| Compound | Case | Theory | Remark | Adsorption energy of the intact molecule, negative when bound [eV] |
|---|---|---|---|---|
| SiOCH model surface of methylated a-SiO2 (2.8 Si-CH3/nm², 1.4 OH/nm²) | H2 adsorbed on a full inhibitor layer of bis(dimethylamino)dimethylsilane (bound by SiMe2(NMe2)2 + H* → SiC4H12N* + C2H7N; 0.7 per nm²), 1.45 nm² of surface per supercell | r2SCAN+rVV10 | this method missed its lab check on layers' densities and losses; one patch of a glass that a learned potential made; the slab may have a lower form | -0.05 |